When Zr2CoIr3In2 in C222, No. 21 (+3% biaxial strain parallel to (010)) is calculated with mBEEF, the calculated band gap is 0.00 eV.

We ran GGA-PBEsol on Zn2SnSiAs4 in I-4 and found that its cell volume per atom is 23.1 Å³ per atom.